{"formula": "Mg2Ti2Rh3", "sg": "#166", "xc": "DFT-r2SCAN", "volume [Å³/atom]": 17}